First-principles data

Task: estimate the r2SCAN+rVV10 result for the initially bare bixbyite Y<sub>2</sub>O<sub>3</sub>(111) surface after replacement of 4.6 O/nm² with Cl (2 Cl per O replaced) (surface unit cell of 1.94 nm²) (remark: a rebuilt layer, which a real surface needn't reach; from a provisional projection).
Answer: mean Cl-Y ICOHP (added Cl bonded to 3 Y) -2.44 eV and mean Cl-Y bond order ICOBI (added Cl bonded to 3 Y) 0.35